La<sub>2</sub>AgIrO<sub>6</sub> in No. 148 by DFT (r2SCAN) → nearest-neighbour Ir–O distance 1.97 Å, nearest-neighbour Ag–O distance 2.35 Å, nearest-neighbour La–O distance 2.37 Å
BaPt<sub>4</sub>In<sub>4</sub> in No. 137 by DFT (r2SCAN) → reflectivity (450 nm) 51 %, reflectivity (550 nm) 60 %, reflectivity (633 nm) 63 %, reflectivity (650 nm) 63 %
Hf<sub>4</sub>NiAs in No. 97 by DFT (r2SCAN) → DOS at the Fermi level (SOC included) 1.03 per eV per atom
Am<sub>4</sub>Se<sub>7</sub>S in No. 1 by DFT (r2SCAN) → mean atoms-in-molecules (AIM) basin volume for Am 20.2 Å3, mean atoms-in-molecules (AIM) basin volume for Se 25.7 Å3, mean atoms-in-molecules (AIM) basin volume for S 26.1 Å3
YSc<sub>5</sub>Mg<sub>6</sub> in No. 71 by DFT (r2SCAN) → interband imaginary permittivity ε″ at 3 eV 7.6, interband imaginary permittivity ε″ at 5 eV 6.8
Ca<sub>4</sub>NiCu<sub>3</sub> in No. 25 by DFT (r2SCAN) → single-crystal elastic constant C11 62.0 GPa, single-crystal elastic constant C12 30.9 GPa, single-crystal elastic constant C13 29.5 GPa, single-crystal elastic constant C22 74.5 GPa, single-crystal elastic constant C23 31.0 GPa, single-crystal elastic constant C33 58.4 GPa
Sr<sub>2</sub>HfSe<sub>4</sub> in No. 55 by r²SCAN+rVV10 → mean atomic volume 28 A^3/atom
Fr2EuH4 in I4/mmm by r²SCAN+rVV10 → mean atomic volume 25 A^3/atom
ThP<sub>2</sub> in No. 62 by DFT (r2SCAN) → rigidity modulus 58.7 GPa, Young modulus 148 GPa, Poisson ratio 0.26, ρ 7.39 g/cm³, bulk modulus of elasticity 103 GPa, universal anisotropic index 0.33
Ni<sub>2</sub>BiS in No. 51 by r²SCAN+rVV10 → DOS(E<sub>F</sub>) 0.54 per eV per atom
RbTlNbBr<sub>6</sub> in No. 15 by r²SCAN+rVV10 → mean atomic volume 37 A^3/atom
SrLa<sub>3</sub>Ti<sub>4</sub>O<sub>12</sub> in No. 1 by r²SCAN+U → effective mass of electrons at an angle of 4° to the crystallographic c axis 1.2 m_0, effective mass of electrons at an angle of 5° to [1−10] 2.0 m_0, effective mass of electrons at an angle of 2° to [110] 6.8 m_0